First-principles data

We ran DFT (r2SCAN) on the W-Cr-Ir compound WCrIr6 (P-6m2) and found that its avg. Bader charge (W) is 1.34 e, its avg. Bader charge (Cr) is 1.14 e and its avg. Bader charge (Ir) is -0.41 e.
We ran DFT (r2SCAN) on nickel gallium antimonide (Ni5Ga2Sb) (I4/mmm) and found that its avg. Bader charge (Ni) is -0.18 e, its avg. Bader charge (Ga) is 0.31 e and its avg. Bader charge (Sb) is 0.25 e.
We ran DFT (r2SCAN) on the La-Mg-Al compound LaMgAl3 (I-4m2) and found that its avg. Bader charge (La) is 1.32 e, its avg. Bader charge (Mg) is 1.45 e and its avg. Bader charge (Al) is -0.92 e.
We ran DFT (r2SCAN) on Dion–Jacobson potassium calcium niobate (P21/m) and found that its avg. Bader charge (K) is 0.89 e, its avg. Bader charge (Ca) is 1.63 e, its avg. Bader charge (Nb) is 2.84 e and its avg. Bader charge (O) is -1.27 e.